compound	space group	case	method	work function [eV]
tetragonal LaYGa$_2$	P4/mmm	(110)-oriented surface, 20.5 Å thick	optPBE-vdW	3.43